Simulation summary

## Ge2Se3 (R-3m), at 300 K
r2SCAN+rVV10 results
remark: metallic, and in good metals electrons carry most of the heat; the lattice part leaves out scattering by electrons, so may be too high
lattice thermal conductivity along the a axis within a single 100 nm grain: 3.3 W/(m K)
b-axis κ_ph within one 100 nm crystallite: 3.3 W/(m K)
single-grain lattice thermal conductivity κ_l (c axis, 100 nm grain): 0.47 W/(m K)

## BeZn3Te4 (I-42m, tetragonal), at a temperature of 600 K
r2SCAN+rVV10 results
lattice thermal conductivity along the a axis within a single 100 nm grain: 3.4 W/(m K)
b-axis κ_ph within one 100 nm crystallite: 3.4 W/(m K)
single-grain lattice thermal conductivity κ_l (c axis, 100 nm grain): 2.9 W/(m K)